Calculated properties

Ba2CuSi2O7 in No. 113, Sb substitutional on Si, site fraction 1/8
functional: DFT-HSE06
remark: doubtful
calculated maximum gap around the Fermi energy: 2.207 eV

W3RhB3 in Cmcm, neutral B vacancy (next to 2 B), 42-atom cell
functional: DFT-HSE06
density of states N(E) averaged over approximately EF ± 0.4 eV: 0.352 states/eV per atom

Fe4Ni in R-3m, (10-11) surface, 8.4 Å film
functional: EAM (force field)
specific surface energy: 1.63 J/m2

Ni2In3 in No. 164, Cd substitutional on Ni, site fraction 1/12
functional: SOGGA
density of states N(E) averaged over approximately EF ± 0.4 eV: 0.315 states/eV per atom

HfRuPtSi2 in No. 119, neutral Hf antisite on the Ru site, 45-atom cell, μi = μi(pure element)
functional: DFT-r2SCAN
ΔEf: 1.75 eV

Ir4MgZnAl2 in I4/mmm
functional: DFT-r2SCAN
density of states N(E) averaged over approximately EF ± 0.4 eV: 0.320 states/eV per atom
Hill shear modulus: 121.4 GPa
Young's modulus E in the Hill approximation: 308.2 GPa
enthalpy of mixing ΔH_mix from the P4/mmm end members Ir2ZnAl and Ir2MgAl: -4.964 meV/atom
Poisson's ratio (Voigt–Reuss–Hill average): 0.269
longitudinal wave speed cL in a polycrystal: 5.275 km/s

TaNbGe in Pnma
functional: DFT-PBEsol
density of states N(E) averaged over approximately EF ± 0.4 eV: 0.400 states/eV per atom
Hill shear modulus: 103.4 GPa
Young's modulus E in the Hill approximation: 264.8 GPa
Poisson's ratio (Voigt–Reuss–Hill average): 0.280
longitudinal wave speed cL in a polycrystal: 5.433 km/s
vt (polycrystal): 3.001 km/s

Sc4SbBi3 in P2/c
functional: DFT-PBEsol
B0: 66 GPa